Computed values

We ran DFT (PBEsol) on tetragonal ordered Cs0.5Na0.5Cl (space group P4/nmm, #129) (remark: doubtful: the cell is unstable against strain in DFT) and found that its C11 is 1.27 GPa, its C12 is 42.07 GPa, its C13 is 6.06 GPa, its C33 is 28.82 GPa and its C44 is 3.71 GPa. When PdNiSn (space group P4/nmm) is calculated with DFT (PBEsol) (remark: doubtful: the cell is unstable against strain in DFT), the C11 is 175.6 GPa, the C12 is 138.0 GPa, the C13 is 131.1 GPa, the C33 is 225.7 GPa and the C44 is -60.57 GPa. When rhombohedral SrHfF6 (strontium hafnium fluoride) (space group R-3m, #166) is calculated with SevenNet-0 (machine-learned potential) (remark: doubtful: the cell is unstable against strain in DFT), the C11 is 71.01 GPa, the C12 is 77.29 GPa, the C13 is 33.29 GPa, the C33 is 97.53 GPa and the C44 is 2.63 GPa. We ran DFT (PBEsol) on RbNa2CuS2 (space group I4/mmm) (remark: doubtful: the cell is unstable against strain in DFT) and found that its C11 is 39.98 GPa, its C12 is 9.93 GPa, its C13 is 22.29 GPa, its C33 is 50.53 GPa and its C44 is -8.54 GPa. When trigonal LaAuZnAs2 (lanthanum gold zinc arsenide) (space group P3m1, #156) is calculated with PET-OMat-S (machine-learned potential) (remark: doubtful: the cell is unstable against strain in DFT), the C11 is 121.2 GPa, the C12 is 42.12 GPa, the C13 is 26.37 GPa, the C33 is 91.09 GPa and the C44 is -4.73 GPa. When HfTiSn2 (space group P4/mmm) is calculated with optB88-vdW (remark: doubtful: the cell is unstable against strain in DFT), the C11 is 77.92 GPa, the C12 is 123.5 GPa, the C13 is 70.58 GPa, the C33 is 141.3 GPa and the C44 is 19.51 GPa. When tetragonal Sc2AsO2 (space group I4/mmm, #139) is calculated with SevenNet-l3i5 (machine-learned potential), the C11 is 94.50 GPa, the C12 is 28.52 GPa, the C13 is 35.61 GPa, the C33 is 135.1 GPa and the C44 is -26.52 GPa. We ran PET-OMat-S (machine-learned potential) on cubic AuPdSb (gold palladium antimonide) (space group F-43m, #216) (remark: doubtful: the cell is unstable against strain in DFT) and found that its C11 is 80.16 GPa, its C12 is 104.4 GPa and its C44 is -28.63 GPa. When Au2AgCuIn2 (space group P-4m2) is calculated with SevenNet-l3i5 (machine-learned potential) (remark: doubtful: the cell is unstable against strain in DFT), the C11 is 61.56 GPa, the C12 is 78.49 GPa, the C13 is 68.81 GPa, the C33 is 79.44 GPa and the C44 is 12.85 GPa. When hexagonal LiAgSe (lithium silver selenide) (space group P6_3/mmc, #194) is calculated with DFT (PBEsol) (remark: doubtful: the cell is unstable against strain in DFT), the C11 is 75.88 GPa, the C12 is 109.9 GPa, the C13 is 31.38 GPa, the C33 is 40.10 GPa and the C44 is 5.79 GPa. When tetragonal Rh2NiCu4 intermetallic (space group I4/mmm, #139) is calculated with DFT (PBEsol) (remark: doubtful: the cell is unstable against strain in DFT), the C11 is 164.9 GPa, the C12 is 186.5 GPa, the C13 is 163.0 GPa, the C33 is 229.6 GPa and the C44 is 111.2 GPa. When trigonal HfMoSi2C4 (space group P3m1, #156) is calculated with DFT (PBEsol) (remark: doubtful: the cell is unstable against strain in DFT), the C11 is 331.3 GPa, the C12 is 129.1 GPa, the C13 is 120.5 GPa, the C33 is 402.9 GPa and the C44 is -303.9 GPa. When rhombohedral CaHgSe2 (calcium mercury selenide) (space group R-3m, #166) is calculated with DFT (PBEsol) (remark: doubtful: the cell is unstable against strain in DFT), the C11 is 83.63 GPa, the C12 is 54.68 GPa, the C13 is 43.50 GPa, the C33 is 79.53 GPa, the C44 is -2.41 GPa and the Hill shear modulus is 21.62 GPa. When trigonal SrAg2Te2 (strontium silver telluride) (space group P-3m1, #164) is calculated with PET-OMat-S (machine-learned potential) (remark: doubtful: the cell is unstable against strain in DFT), the C11 is 64.61 GPa, the C12 is 33.68 GPa, the C13 is 28.23 GPa, the C33 is 62.39 GPa and the C44 is -9.68 GPa. We ran DFT (PBEsol) on tetragonal lutetium tantalate (LuTaO4) (space group I4_1/a, #88) (remark: doubtful: the cell is unstable against strain in DFT) and found that its C11 is 280.2 GPa, its C12 is 142.1 GPa, its C13 is 69.27 GPa, its C33 is 231.6 GPa and its C44 is 26.47 GPa. We ran MACE-MPA-0 (machine-learned potential) on Cs6OS2 (space group P-3m1) and found that its C11 is 27.39 GPa, its C12 is 15.17 GPa, its C13 is 12.79 GPa, its C33 is 24.75 GPa, its C44 is -1.69 GPa and its highest phonon frequency at q = 0 for the cell used in the calculation is 219.4 cm⁻¹.